{"formula": "cubic Al3CuSc4", "sg": "#229", "xc": "r²SCAN", "remark": "doubtful: the cell and its end members may not have kept one structure", "ΔH_mix relative to ScCu (Pm-3m) and ScAl (Pm-3m) [meV per atom]": 15.04}
{"formula": "Sc2AlCu", "sg": "P4/mmm", "xc": "MACE-MPA-0 (machine-learned potential)", "ΔH_mix relative to ScCu (Pm-3m) and ScAl (Pm-3m) [meV per atom]": 12.62}